Simulation summary

Eu5BGe3 [P63/mcm]; PBE+U; magnetic moment 4.07 μB/atom
In5GaP6 [Pm], -4.5% uniaxial strain along [010]; PET-OMat-S+D3(BJ) (machine-learned potential); energy relative to the unstrained cell 14.75 meV/atom; uniaxial stress, positive in tension -4.392 GPa
Sn3SeO6 [P-1], (001)-plane biaxial strain: -1.6%; LDA (remark: doubtful); hole mass (harmonic mean over directions) 1.807 m_e
Ag3Al [I4/mmm], on the lattice of Hg3Al; PBEsol; density of states within about 0.2 eV of the Fermi level 0.297 states/eV per atom; mean Fermi velocity 8.867 10⁵ m/s